{"formula": "missing oxygen atom near the interface of o-Hf0.5Zr0.5O2(100) on a-SiO2", "case": "4.5 Å into the orthorhombic Hf0.5Zr0.5O2 from interface 2, at a site bonded to 1 Hf + 2 Zr", "xc": "hybrid DFT (HSE06)", "remark": "one site in one model; a metastable level; this method missed its lab check", "transition level above valence band of orthorhombic Hf0.5Zr0.5O2 (0/-1) [eV]": 5.11, "transition level below conduction band of orthorhombic Hf0.5Zr0.5O2 (0/-1) [eV]": 0.46, "transition level above valence band of amorphous SiO2 (0/-1) [eV]": 5.50, "transition level below conduction band of amorphous SiO2 (0/-1) [eV]": 1.97, "transition level above valence band of orthorhombic Hf0.5Zr0.5O2 (-1/-2) [eV]": 5.10, "transition level below conduction band of orthorhombic Hf0.5Zr0.5O2 (-1/-2) [eV]": 0.47}
{"formula": "hydrogen interstitial near the interface between orthorhombic Hf0.5Zr0.5O2(100) and amorphous Al2O3", "case": "2.5 Å into the amorphous Al2O3 from interface 2, bonded to 1 O at charge +1, bonded to 2 Al at charge -1", "xc": "DFT (r2SCAN)", "remark": "one site in one model; one charge is only metastable; the same calculation in HSE06 missed its lab check", "transition level above valence band of orthorhombic Hf0.5Zr0.5O2 (+1/0) [eV]": 5.08}